{"formula": "the reaction HF* → F* + H* on Mo(110) precovered with 11.6 C per nm²", "case": "1.12 nm² cell", "xc": "RPBE//rev-vdW-DF2", "remark": "not checked against measurements; the surface itself rearranges; the layer rearranges into a lower form than its reference; an adsorbed state may be short-lived; the layer has a lower arrangement that the search missed; the search may have missed a lower arrangement of the layer; may include a further rebuilding of the surface", "reaction energy at infinite separation of the adsorbed species [eV]": -1.71}
{"formula": "reaction AlH2(EtCp)* → AlH2* + (EtCp)* on Al/Co-terminated CoAl(110)", "xc": "r2SCAN+rVV10//rev-vdW-DF2", "remark": "this method puts whole depositions too far uphill; the slab's lower magnetic state isn't used", "reaction energy at infinite separation of the adsorbed species [eV]": 0.31}
{"formula": "reaction Al(C2H5)(acac)* → Al(acac)* + C2H5* on Al/Sc-terminated Al3Sc(111)", "case": "acac: acetylacetonate", "xc": "r2SCAN+rVV10//rev-vdW-DF2", "remark": "this method puts whole depositions too far uphill", "reaction energy at infinite separation of the adsorbed species [eV]": 0.36}
{"formula": "methylated amorphous SiO2 as a model for SiOCH, with 2.8 Si–CH3 nm⁻² and 1.4 OH nm⁻²", "case": "reaction O-H* + Ru(dmpd)2 → O-Ru(dmpd)* + Hdmpd (Ru(dmpd)2 = bis(2,4-dimethylpentadienyl)ruthenium) at a full inhibitor layer of acetic acid (bound by AcOH + OH* → C2H3O2* + H2O; 0.7 per nm²), 1.45 nm² cell", "xc": "optB88-vdW//r2SCAN+rVV10", "remark": "not checked against measurements; one patch of a glass that a learned potential made; the slab may have a lower form", "energy change of reaction from isolated reactants to adsorbed products [eV]": 1.34, "overall energy change of reaction from isolated reactants to isolated products [eV]": 1.40}
{"formula": "bare Ru(0001)", "case": "reaction [C4H9N]H* + Hf(NMe2)4 → [C4H9N]Hf(NMe2)3* + HNMe2 (Hf(NMe2)4 = tetrakis(dimethylamido)hafnium) at a full inhibitor layer of butylamine (bound by BuNH2 → C4H10N* + ½ H2; 2.5 per nm²), 1.57 nm² cell", "xc": "optB88-vdW//r2SCAN+rVV10", "remark": "not checked against measurements", "energy change of reaction from isolated reactants to adsorbed products [eV]": -0.42}
{"formula": "Ir(111) with 1.0 O/nm² on the terrace", "case": "etch step *Ir + *O → IrO(g) (the Ir is an adatom, and takes O from the terrace), 1.02 nm² cell", "xc": "RPBE//r2SCAN+rVV10", "remark": "not checked against measurements; its electronic state is in doubt", "ΔE_rxn (to adsorbed products) [eV]": -0.16, "reaction energy, final state the adsorbed product in its most stable form found [eV]": -1.50}
{"formula": "a-Ta2O5 with a surface OH coverage of 4.7 per nm²", "case": "reaction O-H* + Ru(EtCp)2 → O-Ru(EtCp)* + EtCpH (Ru(EtCp)2 = bis(ethylcyclopentadienyl)ruthenium) at a full inhibitor layer of ethanol (bound by EtOH + OH* → C2H5O* + H2O; 4.7 per nm²), less one molecule per cell,, 1.27 nm² cell", "xc": "HSE06-D3(BJ)//r2SCAN+rVV10", "remark": "not checked against measurements; one patch of a glass that a learned potential made; the slab has a lower form", "energy change of reaction from isolated reactants to adsorbed products [eV]": 0.77, "overall energy change of reaction from isolated reactants to isolated products [eV]": 1.30}
{"formula": "elementary step CH2CC* + O* → CHCC* + OH* on Rh(211)", "xc": "rev-vdW-DF2", "remark": "not checked against measurements", "reaction energy at infinite separation of the adsorbed species [eV]": 0.19}
{"formula": "*CCCCC → *CCC + *C2 on the Al-terminated (110) facet of Al3Ta", "xc": "r2SCAN+rVV10//rev-vdW-DF2", "remark": "not checked against measurements", "reaction energy at infinite separation of the adsorbed species [eV]": -1.08}
{"formula": "the reaction N2H4* → 2 NH2* on N-terminated ε-TaN(10-11)", "xc": "rev-vdW-DF2", "remark": "not checked against measurements", "reaction energy at infinite separation of the adsorbed species [eV]": -3.77}
{"formula": "MoO(NH)(OH)Cl2* → MoO(OH)Cl2* + NH* on the Mo/N-terminated β-Mo2N(001) surface", "xc": "RPBE//rev-vdW-DF2", "remark": "this method puts whole depositions too far uphill", "reaction energy at infinite separation of the adsorbed species [eV]": -0.48}
{"formula": "the reaction SiCH3* → CH3* + Si* on Ni(111)", "xc": "RPBE//rev-vdW-DF2", "remark": "not checked against measurements", "reaction energy at infinite separation of the adsorbed species [eV]": 1.01}
{"formula": "(001)-oriented monoclinic HfO2 with an aminated surface of 3.8 NH2 bridges and 3.8 OH bridges per nm²", "case": "reaction O-H* + SiMe3(NMe2) → O-SiMe3* + HNMe2 (SiMe3(NMe2) = (dimethylamino)trimethylsilane), 1.06 nm² cell", "xc": "optB88-vdW//r2SCAN+rVV10", "remark": "not checked against measurements; the slab has a lower form", "energy change of reaction from isolated reactants to adsorbed products [eV]": -0.25, "overall energy change of reaction from isolated reactants to isolated products [eV]": 0.19, "energy required to desorb the gaseous product [eV]": 0.44}
{"formula": "reaction SiF* + H* → HF* + Si* on Ni/Si-terminated NiSi(010) (axes b < a < c)", "xc": "optB88-vdW//rev-vdW-DF2", "remark": "not checked against measurements", "reaction energy at infinite separation of the adsorbed species [eV]": 1.92}
{"formula": "bare TiN(100)", "case": "reaction [C2H5O]* + MoCl5 → Cl* + [C2H5O]MoCl4 at a full inhibitor layer of ethanol (bound by EtOH → C2H5O* + ½ H2; 6.7 per nm²), 1.78 nm² cell", "xc": "r2SCAN+rVV10", "remark": "not checked against measurements; the separated products may be too high", "overall energy change of reaction from isolated reactants to isolated products [eV]": -0.59}
{"formula": "the reaction Ru(CH3C(O)CC(CH3)O)(acac)(CO)2* → Ru(acac)(CO)2* + CH3C(O)CC(CH3)O* on Al-terminated RuAl(100)", "case": "acac: acetylacetonate", "xc": "rev-vdW-DF2", "remark": "this method puts whole depositions too far uphill; a bond is so stretched that an adsorbate may be little more than its pieces", "reaction energy at infinite separation of the adsorbed species [eV]": -1.30}